Calculated properties

GeSn₃O₈ (Pmmm) was studied in PW91, where its formation energy per atom equals -1.5 eV per atom.
GeSi₃O₈ (C2/m) (+1% biaxial strain in the (100) plane) was studied in DFT-PBE, where its longest O–neighbour distance in the first coordination sphere equals 1.930 Å and its lattice strain perpendicular to the (100) planes equals -0.907 %.